Simulation summary

SrCaSi [P42/mmc] / r2SCAN / ΔH_f: -0.47 eV/atom
CdPb2SeTe2 [I-4m2] / PBEsol / lowest zone-centre optic mode frequency (negative when imaginary): -25.37 cm^-1
Co2Ge2Si [P-3m1] / PBEsol / bulk resistivity at room temperature: 45.1 μΩ-cm
VO2At [Cmcm] / r2SCAN+D3(BJ) / calculated bandgap: 0.00 eV
Lu2N [R-3m], on the lattice of Y2N / MVS / density of states within about 0.2 eV of the Fermi energy: 0.741 states/eV per atom
Ba2LaTaO6 [R-3], +2.4% uniaxial strain along [1-100] / r2SCAN / cell volume per atom: 16.3 Å³ per atom
SrCdOTe [P63mc] / PBEsol / directionally averaged hole effective mass (harmonic mean): 0.296 m_e / Hill shear modulus: 20.79 GPa / Hill Young's modulus E_H: 54.41 GPa / C11: 82.45 GPa / C12: 40.67 GPa
CsCuPo [P4/nmm] / r2SCAN / highest Γ-point phonon frequency of the simulation cell: 105.4 cm^-1
HfSc3Ni2 [Fmm2] / LDA / density of states within about 0.2 eV of the Fermi energy: 1.638 states/eV per atom
Ba2MnO3 [Immm] / HSE06 / ΔH_f: -2.31 eV/atom
CdAlSiN3 [P21], +1.5% biaxial strain in the (100) plane / r2SCAN / calculated bandgap: 2.39 eV
RhGa2 [I4/mcm] / PET-OMAD-S (machine-learned potential) (remark: without LO-TO splitting) / top zone-centre optical mode: 286 cm^-1